First-principles data

According to PET-OMat-S (machine-learned potential), AuCa5Zn4 in P4/mmm has a B_0 of 34 GPa.
According to DFT-PBEsol, AgPt2Sc4 in R-3m has a B_0 of 111 GPa.
According to DFT (r2SCAN), Ba4Sr3MgSi4 in Pm has a B_0 of 30 GPa.
At the PET-OMat-S (machine-learned potential) level, Fe5Ir in P4/mmm shows a B_0 of 150 GPa.
According to DFT-PBEsol, LaNi2ScSi2 in P-3m1 has a B_0 of 118 GPa.
According to DFT (r2SCAN), CaHfN2 in R-3m has a B_0 of 185 GPa.
According to DFT-PBEsol, CrMo2N4V in P-6m2 has a B_0 of 376 GPa.
According to MACE-MPA-0 (machine-learned potential), HfPt16Zr in C2/m has a B_0 of 241 GPa.
According to MACE-MPA-0 (machine-learned potential), PtAl3InGa in I212121 has a B_0 of 77 GPa.
At the hybrid DFT (HSE06) level, AlLaZn in C2/m shows a B_0 of 56 GPa.
At the MACE-MPA-0 (machine-learned potential) level, Ca6SnSiO2 in I4/mmm shows a B_0 of 58 GPa.
According to SevenNet-0 (machine-learned potential), GeNiRuSi in P2_1 has a B_0 of 119 GPa.
At the DFT (r2SCAN) level, CoCu3 in P-6m2 shows a B_0 of 170 GPa.
According to DFT-PBEsol, NiSi2Sr in R3m has a B_0 of 85 GPa.
At the SevenNet-l3i5 (machine-learned potential) level, Mo4Nb5 in I4/mmm shows a B_0 of 207 GPa.
According to PET-MAD-S 1.6 (machine-learned potential), F7Lu2Tl in Cmmm has a B_0 of 67 GPa.